Computed values

r2SCAN+U run on Al15Fe9O32 (C2, No. 5) finished: energy of formation = -2.78 eV per atom
r2SCAN run on InIrS (Pmn21) finished: energy of formation = -0.43 eV per atom
r2SCAN run on RhBiNaO4 (Imma, No. 74) finished: energy of formation = -1.19 eV per atom
r2SCAN+rVV10 run on CsIBr2 (R-3m, No. 166) finished: energy of formation = -1.02 eV per atom
r2SCAN+rVV10 run on La6CTe5 (C2/m, No. 12) finished: energy of formation = -1.56 eV per atom
r2SCAN+rVV10 run on C34H30N4S2 (P-1, No. 2) finished: energy of formation = 0.04 eV per atom
r2SCAN run on CuCa2Li7N4 (Imm2, No. 44) finished: energy of formation = -0.56 eV per atom
r2SCAN run on LaSn3 (P63/mmc) finished: energy of formation = -0.51 eV per atom [lab value: LaSn3 (AuCu3 type, Pm-3m): formation enthalpy -60.25 kcal/mol (298 K, DTA)]